| crystal | symmetry | case | theory | remark | result | measured |
|---|---|---|---|---|---|---|
| Ruddlesden-Popper Al₂La₂SrO₇ | - | temperature: 300 | r2SCAN meta-GGA | - | r2SCAN-BTE phonon thermal conductivity at 300 K, maximised over all directions 9.28 W/m-K; κL (avg., isotopically pure, 300 K, r2SCAN-BTE) 8.43 W/m-K; 4ph scattering rate Γ_4ph normalised by the total rate for heat-carrying modes at 300 K (BTE with r2SCAN force constants) 11.4 %; MFP below which phonons contribute 50% of κ_lat at 300 K (r²SCAN, BTE) 20.4 nm; κph,a (300 K, r2SCAN BTE) 9.28 W/m-K; lattice thermal conductivity along the b axis at 300 K (BTE, r2SCAN) 9.28 W/m-K | - |
| RaGeAs₂ | P2₁/c | - | r2SCAN+rVV10 | - | r2SCAN-BTE phonon thermal conductivity at 300 K, maximised over all directions 1.75 W/m-K | - |
| ZnAl2SiAs4 | I-42m | temperature: 300 | r2SCAN meta-GGA | - | r2SCAN-BTE phonon thermal conductivity at 300 K, maximised over all directions 30.59 W/m-K; κL (avg., isotopically pure, 300 K, r2SCAN-BTE) 31.62 W/m-K; 4ph scattering rate Γ_4ph normalised by the total rate for heat-carrying modes at 300 K (BTE with r2SCAN force constants) 10.0 %; MFP below which phonons contribute 50% of κ_lat at 300 K (r²SCAN, BTE) 363.6 nm; κph,a (300 K, r2SCAN BTE) 30.40 W/m-K; lattice thermal conductivity along the b axis at 300 K (BTE, r2SCAN) 30.40 W/m-K | - |
| Te₈S | C2 | temperature: 300 | r2SCAN+rVV10 | - | r2SCAN-BTE phonon thermal conductivity at 300 K, maximised over all directions 1.65 W/m-K; κL (avg., isotopically pure, 300 K, r2SCAN-BTE) 1.11 W/m-K; 4ph scattering rate Γ_4ph normalised by the total rate for heat-carrying modes at 300 K (BTE with r2SCAN force constants) 6.9 %; MFP below which phonons contribute 50% of κ_lat at 300 K (r²SCAN, BTE) 24.3 nm; κph,a (300 K, r2SCAN BTE) 1.35 W/m-K; lattice thermal conductivity along the b axis at 300 K (BTE, r2SCAN) 0.80 W/m-K | - |
| AuBa₂P | Fm3̄m | temperature: 300 | r2SCAN+rVV10 | - | r2SCAN-BTE phonon thermal conductivity at 300 K, maximised over all directions 1.27 W/m-K; κL (avg., isotopically pure, 300 K, r2SCAN-BTE) 1.28 W/m-K; 4ph scattering rate Γ_4ph normalised by the total rate for heat-carrying modes at 300 K (BTE with r2SCAN force constants) 14.7 %; MFP below which phonons contribute 50% of κ_lat at 300 K (r²SCAN, BTE) 5.3 nm; κph,a (300 K, r2SCAN BTE) 1.27 W/m-K; lattice thermal conductivity along the b axis at 300 K (BTE, r2SCAN) 1.27 W/m-K | - |
| VCuF₅ | C2/c | temperature: 300 | r2SCAN meta-GGA | without scattering by spins | r2SCAN-BTE phonon thermal conductivity at 300 K, maximised over all directions 4.26 W/m-K; κL (avg., isotopically pure, 300 K, r2SCAN-BTE) 3.22 W/m-K; κph,a (300 K, r2SCAN BTE) 1.83 W/m-K; lattice thermal conductivity along the b axis at 300 K (BTE, r2SCAN) 3.60 W/m-K; κph ∥ c (300 K, BTE, r2SCAN) 3.11 W/m-K | - |
| zinc-blende GaN | F-43m | temperature: 300, grain: 20 | r2SCAN meta-GGA | - | r2SCAN-BTE phonon thermal conductivity at 300 K, maximised over all directions 223.97 W/m-K; κL (avg., isotopically pure, 300 K, r2SCAN-BTE) 322.46 W/m-K; 4ph scattering rate Γ_4ph normalised by the total rate for heat-carrying modes at 300 K (BTE with r2SCAN force constants) 5.9 %; MFP below which phonons contribute 50% of κ_lat at 300 K (r²SCAN, BTE) 289.4 nm; κph,a (300 K, r2SCAN BTE) 223.97 W/m-K; lattice thermal conductivity along the b axis at 300 K (BTE, r2SCAN) 223.97 W/m-K | GaN (P63mc): thermal conductivity = 2 W/(cm K) (single crystal, 1e+18 carriers per cm³, in the basal plane, 298 K, n-type, laser flash) |
| InYCaBaTe₄ | P2/m | temperature: 300 | r2SCAN meta-GGA | - | r2SCAN-BTE phonon thermal conductivity at 300 K, maximised over all directions 1.00 W/m-K; κL (avg., isotopically pure, 300 K, r2SCAN-BTE) 0.91 W/m-K; 4ph share of heat-carrying phonon scattering at T = 300 K in r2SCAN 23 %; MFP below which phonons contribute 50% of κ_lat at 300 K (r²SCAN, BTE) 5.6 nm; κph,a (300 K, r2SCAN BTE) 0.90 W/m-K; lattice thermal conductivity along the b axis at 300 K (BTE, r2SCAN) 1.00 W/m-K | - |
| ZnSiS₃ | C222₁ | temperature: 300 | r2SCAN+rVV10 | - | r2SCAN-BTE phonon thermal conductivity at 300 K, maximised over all directions 11.63 W/m-K; κL (avg., isotopically pure, 300 K, r2SCAN-BTE) 9.82 W/m-K; 4ph scattering rate Γ_4ph normalised by the total rate for heat-carrying modes at 300 K (BTE with r2SCAN force constants) 7.3 %; MFP below which phonons contribute 50% of κ_lat at 300 K (r²SCAN, BTE) 146.3 nm; κph,a (300 K, r2SCAN BTE) 10.39 W/m-K; lattice thermal conductivity along the b axis at 300 K (BTE, r2SCAN) 6.85 W/m-K | - |
| Co₃Na₃Ge₄O₁₄ | Cm | temperature: 300 | r2SCAN meta-GGA | - | r2SCAN-BTE phonon thermal conductivity at 300 K, maximised over all directions 12.90 W/m-K; κL (avg., isotopically pure, 300 K, r2SCAN-BTE) 8.75 W/m-K; 4ph scattering rate Γ_4ph normalised by the total rate for heat-carrying modes at 300 K (BTE with r2SCAN force constants) 13.2 %; MFP below which phonons contribute 50% of κ_lat at 300 K (r²SCAN, BTE) 25.0 nm; κph,a (300 K, r2SCAN BTE) 11.23 W/m-K; lattice thermal conductivity along the b axis at 300 K (BTE, r2SCAN) 12.90 W/m-K | - |
| LuYO2(O2) | Cm | - | r2SCAN meta-GGA | - | r2SCAN-BTE phonon thermal conductivity at 300 K, maximised over all directions 17.87 W/m-K | - |
| Al₂MgO₄ spinel | Fd3̄m | temperature: 300 | r2SCAN meta-GGA | - | r2SCAN-BTE phonon thermal conductivity at 300 K, maximised over all directions 35.69 W/m-K; κL (avg., isotopically pure, 300 K, r2SCAN-BTE) 36.25 W/m-K; 4ph scattering rate Γ_4ph normalised by the total rate for heat-carrying modes at 300 K (BTE with r2SCAN force constants) 2.6 %; MFP below which phonons contribute 50% of κ_lat at 300 K (r²SCAN, BTE) 87.5 nm; κph,a (300 K, r2SCAN BTE) 35.69 W/m-K; lattice thermal conductivity along the b axis at 300 K (BTE, r2SCAN) 35.69 W/m-K | thermal conductivity = 0.15 W/(cm K) (spinel, single crystal, 298 K) |
| Cs₄Si₄Te₃Se₇ | Cc | - | r2SCAN+rVV10 | - | r2SCAN-BTE phonon thermal conductivity at 300 K, maximised over all directions 0.30 W/m-K | - |
| ThIn₂O₄ | P4/mmm | temperature: 300 | r2SCAN meta-GGA | - | r2SCAN-BTE phonon thermal conductivity at 300 K, maximised over all directions 13.57 W/m-K; κL (avg., isotopically pure, 300 K, r2SCAN-BTE) 12.30 W/m-K; 4ph scattering rate Γ_4ph normalised by the total rate for heat-carrying modes at 300 K (BTE with r2SCAN force constants) 4.4 %; MFP below which phonons contribute 50% of κ_lat at 300 K (r²SCAN, BTE) 127.7 nm; κph,a (300 K, r2SCAN BTE) 13.57 W/m-K; lattice thermal conductivity along the b axis at 300 K (BTE, r2SCAN) 13.57 W/m-K | - |
| chalcopyrite GaCuTe₂ | - | - | r2SCAN+rVV10 | - | r2SCAN-BTE phonon thermal conductivity at 300 K, maximised over all directions 13.16 W/m-K | - |
| Pt₃PdSe₄ | P4₂/m | temperature: 300 | r2SCAN meta-GGA | - | r2SCAN-BTE phonon thermal conductivity at 300 K, maximised over all directions 14.54 W/m-K; κL (avg., isotopically pure, 300 K, r2SCAN-BTE) 13.90 W/m-K; 4ph share of heat-carrying phonon scattering at T = 300 K in r2SCAN 11 %; MFP below which phonons contribute 50% of κ_lat at 300 K (r²SCAN, BTE) 179.8 nm; κph,a (300 K, r2SCAN BTE) 14.54 W/m-K; lattice thermal conductivity along the b axis at 300 K (BTE, r2SCAN) 14.54 W/m-K | - |
| VMn₃S₄ | Pm3̄m | temperature: 300, grain: 20 | r2SCAN+rVV10 | without scattering by spins | r2SCAN-BTE phonon thermal conductivity at 300 K, maximised over all directions 9.35 W/m-K; κL (avg., isotopically pure, 300 K, r2SCAN-BTE) 9.36 W/m-K; κph,a (300 K, r2SCAN BTE) 9.35 W/m-K; lattice thermal conductivity along the b axis at 300 K (BTE, r2SCAN) 9.35 W/m-K; κph ∥ c (300 K, BTE, r2SCAN) 9.35 W/m-K | - |
| ZnSiSb₂ | I4̄2d | temperature: 300 | r2SCAN meta-GGA | - | r2SCAN-BTE phonon thermal conductivity at 300 K, maximised over all directions 20.89 W/m-K; κL (avg., isotopically pure, 300 K, r2SCAN-BTE) 21.08 W/m-K; 4ph scattering rate Γ_4ph normalised by the total rate for heat-carrying modes at 300 K (BTE with r2SCAN force constants) 13.5 %; MFP below which phonons contribute 50% of κ_lat at 300 K (r²SCAN, BTE) 403.6 nm; κph,a (300 K, r2SCAN BTE) 20.89 W/m-K; lattice thermal conductivity along the b axis at 300 K (BTE, r2SCAN) 20.89 W/m-K | - |
| SnCs₅P₃ | P2₁/c | temperature: 300 | r2SCAN+rVV10 | - | r2SCAN-BTE phonon thermal conductivity at 300 K, maximised over all directions 0.27 W/m-K; κL (avg., isotopically pure, 300 K, r2SCAN-BTE) 0.26 W/m-K; 4ph scattering rate Γ_4ph normalised by the total rate for heat-carrying modes at 300 K (BTE with r2SCAN force constants) 18.4 %; MFP below which phonons contribute 50% of κ_lat at 300 K (r²SCAN, BTE) 3.2 nm; κph,a (300 K, r2SCAN BTE) 0.24 W/m-K; lattice thermal conductivity along the b axis at 300 K (BTE, r2SCAN) 0.27 W/m-K | - |
| ZnBa₂N₂ | I4/mmm | temperature: 300 | r2SCAN meta-GGA | - | r2SCAN-BTE phonon thermal conductivity at 300 K, maximised over all directions 3.22 W/m-K; κL (avg., isotopically pure, 300 K, r2SCAN-BTE) 2.80 W/m-K; 4ph scattering rate Γ_4ph normalised by the total rate for heat-carrying modes at 300 K (BTE with r2SCAN force constants) 15.2 %; MFP below which phonons contribute 50% of κ_lat at 300 K (r²SCAN, BTE) 7.7 nm; κph,a (300 K, r2SCAN BTE) 2.56 W/m-K; lattice thermal conductivity along the b axis at 300 K (BTE, r2SCAN) 2.56 W/m-K | - |
| Mg₅SeS₄ | R3m | temperature: 300, grain: 20 | r2SCAN meta-GGA | - | r2SCAN-BTE phonon thermal conductivity at 300 K, maximised over all directions 23.41 W/m-K; κL (avg., isotopically pure, 300 K, r2SCAN-BTE) 20.06 W/m-K; 4ph scattering rate Γ_4ph normalised by the total rate for heat-carrying modes at 300 K (BTE with r2SCAN force constants) 10.8 %; MFP below which phonons contribute 50% of κ_lat at 300 K (r²SCAN, BTE) 49.1 nm; κph,a (300 K, r2SCAN BTE) 23.41 W/m-K; lattice thermal conductivity along the b axis at 300 K (BTE, r2SCAN) 23.41 W/m-K | - |
| AlCoO₃ | R3c | temperature: 300 | r2SCAN meta-GGA | - | r2SCAN-BTE phonon thermal conductivity at 300 K, maximised over all directions 68.46 W/m-K; κL (avg., isotopically pure, 300 K, r2SCAN-BTE) 60.42 W/m-K; 4ph scattering rate Γ_4ph normalised by the total rate for heat-carrying modes at 300 K (BTE with r2SCAN force constants) 1.6 %; MFP below which phonons contribute 50% of κ_lat at 300 K (r²SCAN, BTE) 115.5 nm; κph,a (300 K, r2SCAN BTE) 56.30 W/m-K; lattice thermal conductivity along the b axis at 300 K (BTE, r2SCAN) 56.30 W/m-K | - |
| α-Rh₂O₃ | - | temperature: 300, grain: 20 | r2SCAN meta-GGA | - | r2SCAN-BTE phonon thermal conductivity at 300 K, maximised over all directions 67.17 W/m-K; κL (avg., isotopically pure, 300 K, r2SCAN-BTE) 66.19 W/m-K; 4ph scattering rate Γ_4ph normalised by the total rate for heat-carrying modes at 300 K (BTE with r2SCAN force constants) 2.1 %; MFP below which phonons contribute 50% of κ_lat at 300 K (r²SCAN, BTE) 167.9 nm; κph,a (300 K, r2SCAN BTE) 65.63 W/m-K; lattice thermal conductivity along the b axis at 300 K (BTE, r2SCAN) 65.63 W/m-K | - |
| RbNaCaI3Br | Pnma | temperature: 300 | r2SCAN meta-GGA | - | r2SCAN-BTE phonon thermal conductivity at 300 K, maximised over all directions 0.63 W/m-K; κL (avg., isotopically pure, 300 K, r2SCAN-BTE) 0.38 W/m-K; 4ph scattering rate Γ_4ph normalised by the total rate for heat-carrying modes at 300 K (BTE with r2SCAN force constants) 23.0 %; MFP below which phonons contribute 50% of κ_lat at 300 K (r²SCAN, BTE) 4.4 nm; κph,a (300 K, r2SCAN BTE) 0.30 W/m-K; lattice thermal conductivity along the b axis at 300 K (BTE, r2SCAN) 0.63 W/m-K | - |
| BeZnSnGeP4 | I-4 | temperature: 300 | r2SCAN meta-GGA | - | r2SCAN-BTE phonon thermal conductivity at 300 K, maximised over all directions 28.80 W/m-K; κL (avg., isotopically pure, 300 K, r2SCAN-BTE) 31.33 W/m-K; 4ph scattering rate Γ_4ph normalised by the total rate for heat-carrying modes at 300 K (BTE with r2SCAN force constants) 5.8 %; MFP below which phonons contribute 50% of κ_lat at 300 K (r²SCAN, BTE) 388.2 nm; κph,a (300 K, r2SCAN BTE) 28.80 W/m-K; lattice thermal conductivity along the b axis at 300 K (BTE, r2SCAN) 28.80 W/m-K | - |
| InSe | Pnnm | temperature: 300 | r2SCAN+rVV10 | - | r2SCAN-BTE phonon thermal conductivity at 300 K, maximised over all directions 4.65 W/m-K; κL (avg., isotopically pure, 300 K, r2SCAN-BTE) 3.78 W/m-K; 4ph scattering rate Γ_4ph normalised by the total rate for heat-carrying modes at 300 K (BTE with r2SCAN force constants) 9.5 %; MFP below which phonons contribute 50% of κ_lat at 300 K (r²SCAN, BTE) 43.5 nm; κph,a (300 K, r2SCAN BTE) 2.37 W/m-K; lattice thermal conductivity along the b axis at 300 K (BTE, r2SCAN) 4.19 W/m-K | InSe (γ, R3m): thermal conductivity = 10.42 W/(m K) (in the basal plane) |
| TaLaCa₂O₆ | P1̄ | temperature: 300 | r2SCAN meta-GGA | - | r2SCAN-BTE phonon thermal conductivity at 300 K, maximised over all directions 2.55 W/m-K; κL (avg., isotopically pure, 300 K, r2SCAN-BTE) 2.41 W/m-K; 4ph scattering rate Γ_4ph normalised by the total rate for heat-carrying modes at 300 K (BTE with r2SCAN force constants) 15.6 %; MFP below which phonons contribute 50% of κ_lat at 300 K (r²SCAN, BTE) 33.5 nm; κph,a (300 K, r2SCAN BTE) 2.43 W/m-K; lattice thermal conductivity along the b axis at 300 K (BTE, r2SCAN) 2.28 W/m-K | - |
| GeOsS | Pmn2₁ | temperature: 300, grain: 20 | r2SCAN+rVV10 | - | r2SCAN-BTE phonon thermal conductivity at 300 K, maximised over all directions 29.56 W/m-K; κL (avg., isotopically pure, 300 K, r2SCAN-BTE) 30.18 W/m-K; 4ph scattering rate Γ_4ph normalised by the total rate for heat-carrying modes at 300 K (BTE with r2SCAN force constants) 2.8 %; MFP below which phonons contribute 50% of κ_lat at 300 K (r²SCAN, BTE) 96.5 nm; κph,a (300 K, r2SCAN BTE) 29.56 W/m-K; lattice thermal conductivity along the b axis at 300 K (BTE, r2SCAN) 26.89 W/m-K | - |
| Hf₄AgLaBa₂O₁₂ | Pm | temperature: 300 | r2SCAN meta-GGA | - | r2SCAN-BTE phonon thermal conductivity at 300 K, maximised over all directions 2.00 W/m-K; κL (avg., isotopically pure, 300 K, r2SCAN-BTE) 1.83 W/m-K; 4ph scattering rate Γ_4ph normalised by the total rate for heat-carrying modes at 300 K (BTE with r2SCAN force constants) 15.3 %; MFP below which phonons contribute 50% of κ_lat at 300 K (r²SCAN, BTE) 2.2 nm; κph,a (300 K, r2SCAN BTE) 2.00 W/m-K; lattice thermal conductivity along the b axis at 300 K (BTE, r2SCAN) 1.63 W/m-K | - |
| PtSiS | P213 | temperature: 300 | r2SCAN+rVV10 | - | r2SCAN-BTE phonon thermal conductivity at 300 K, maximised over all directions 45.04 W/m-K; κL (avg., isotopically pure, 300 K, r2SCAN-BTE) 46.27 W/m-K; 4ph scattering rate Γ_4ph normalised by the total rate for heat-carrying modes at 300 K (BTE with r2SCAN force constants) 4.1 %; MFP below which phonons contribute 50% of κ_lat at 300 K (r²SCAN, BTE) 269.4 nm; κph,a (300 K, r2SCAN BTE) 45.04 W/m-K; lattice thermal conductivity along the b axis at 300 K (BTE, r2SCAN) 45.04 W/m-K | - |
| CsRbHf6O13 | Cm | temperature: 300 | r2SCAN meta-GGA | - | r2SCAN-BTE phonon thermal conductivity at 300 K, maximised over all directions 6.06 W/m-K; κL (avg., isotopically pure, 300 K, r2SCAN-BTE) 4.11 W/m-K; 4ph scattering rate Γ_4ph normalised by the total rate for heat-carrying modes at 300 K (BTE with r2SCAN force constants) 6.1 %; MFP below which phonons contribute 50% of κ_lat at 300 K (r²SCAN, BTE) 30.3 nm; κph,a (300 K, r2SCAN BTE) 2.37 W/m-K; lattice thermal conductivity along the b axis at 300 K (BTE, r2SCAN) 6.06 W/m-K | - |
| Na₃HTe | P6₃/mmc | - | r2SCAN meta-GGA | - | r2SCAN-BTE phonon thermal conductivity at 300 K, maximised over all directions 1.66 W/m-K | - |